First-principles data

crystal & system & theory & remark & result \\
\hline
GaAlAs2 (P-4m2) with Be on 6.25% of the Ga sites (6.8×10²⁰ cm⁻³) & ordered alloy, periodic array of neutral dopants, at the undoped r2SCAN lattice, no spin-orbit coupling & r2SCAN meta-GGA & not checked against measurements & E$_c$(Γ) − E$_{CBM}$ in the undoped host 0.074 eV; doping-induced shift of the Γ valley relative to the conduction band edge 0.003 eV; Γ→M conduction valley energy at fraction 0.94 relative to the conduction band edge (undoped host) 0.304 eV; doping-induced change in the energy of the electron valley at 0.94 along the Γ→M line above the conduction band edge -0.013 eV \\
GaAlAs$_2$ (space group P-4m2) with 12.5% of the Ga atoms replaced by C (1.4×10²¹ cm⁻³) & atomically ordered alloy, neutral dopants on a regular lattice, r2SCAN cell of the dopant-free crystal, SOC off & TASK on r²SCAN geometries & not checked against measurements; its carriers are neither clearly free nor bound & E$_c$(Γ) − E$_{CBM}$ in the undoped host 0.159 eV; Γ→M conduction valley energy at fraction 0.94 relative to the conduction band edge (undoped host) 0.352 eV \\
Ge (Fd-3m) with Mn on 1.56% of the Ge sites (6.8×10²⁰ cm⁻³) & periodic array of neutral dopants, at the undoped r2SCAN lattice, no spin-orbit coupling, conduction band edge taken at L & r2SCAN meta-GGA & not checked against measurements; its carriers are neither clearly free nor bound & E$_c$(Γ) − E$_{CBM}$ in the undoped host -0.061 eV; doping-induced shift of the Γ valley relative to the conduction band edge 0.017 eV; energy of the conduction-band valley 0.81 of the way from the zone centre to X in the undoped crystal, measured from the conduction-band edge 0.346 eV; energy shift upon doping of the conduction valley at 0.81 of the Γ–X distance, measured from the band edge -0.066 eV \\